DFT results

According to DFT-PBEsol, Ag2CuSbTe4 (I-4) has a formation energy of 0.01 eV/atom.
According to rMS-RPBEl, TiNbMo6 (P4/mmm) (remark: doubtful: it includes the strain energy of another functional's geometry) has a formation energy of -0.11 eV/atom.
At the DFT-r2SCAN level, Ba2LuRuO6 (Fm-3m) (initial symmetry P-1) (remark: not the ground state) shows a formation energy of -2.80 eV/atom.
According to PET-OMAD-S (machine-learned potential), IrSn (Pm-3m) has a formation energy of 0.07 eV/atom.
According to WC, Pb4SnSe2Te3 (R-3m) (remark: doubtful: it includes the strain energy of another functional's geometry) has a formation energy of -0.45 eV/atom.
According to DFT-HSE06, CsSrCaO6I (R3) (remark: doubtful: two programs disagree under PBEsol) has a formation energy of -1.75 eV/atom.
According to MACE-MPA-0 (machine-learned potential), copper zinc germanium sulfide (Ama2) has a formation energy of -0.45 eV/atom.
According to DFT-r2SCAN, UCo2P2 (P4/nmm) has a formation energy of -0.89 eV/atom.
At the SG4 level, InCu2Sb (P21/m) (remark: doubtful: it includes the strain energy of another functional's geometry) shows a formation energy of 0.01 eV/atom.
According to DFT-HSE06, Na3LuCl6 (R3) has a formation energy of -2.16 eV/atom.
According to DFT-PBEsol, Sr2MgPBi (P4/mmm) has a formation energy of -0.77 eV/atom.
According to PET-OMat-S (machine-learned potential), orthorhombic silver indium sulfide has a formation energy of -0.45 eV/atom.
According to PET-OMat-S (machine-learned potential), Ga3AlBN5 (R3m) has a formation energy of -0.62 eV/atom.
According to MS-PBEl, PdAuSn (R3m) (remark: doubtful: it includes the strain energy of another functional's geometry) has a formation energy of -0.25 eV/atom.
At the DFT-r2SCAN level, CoNi3SiGe (P3m1) shows a formation energy of -0.29 eV/atom.
According to SevenNet-0 (machine-learned potential), YMgAl4 (F-43m) has a formation energy of -0.31 eV/atom.